Calculated properties

We ran GGA-PBE on monoclinic Al2Ga2P3As (Cm) and found that its enthalpy of mixing ΔH_mix from the Cm end members Ga4P3As and Al4P3As is 6.193 meV atom⁻¹.